First-principles data

Compound & Symmetry & System & Theory & Result \\
\hline
tetragonal BAlN$_{2}$ & P-4m2, #115 & - & GGA-PBEsol & lattice parameter a 2.797 Å; unit-cell edge length c 4.135 Å; calculated density 3.379 g/cm3; nearest-neighbor distance averaged over all atoms 1.693 Å; distance from boron to the closest atom in its first coordination shell 1.642 Å; longest B–X distance (X = first-shell neighbor) 1.642 Å \\
monoclinic Al$_{3}$Ga$_{2}$P$_{2}$As$_{3}$ & Cm, #8 & under biaxial strain of +1.2% in the (001) plane & GGA-PBE & lattice parameter a 20.99 Å; cell length b 4.042 Å; unit-cell edge length c 5.581 Å; calculated density 3.698 g/cm3; nearest-neighbor distance averaged over all atoms 2.429 Å; distance from phosphorus to the closest atom in its first coordination shell 2.402 Å \\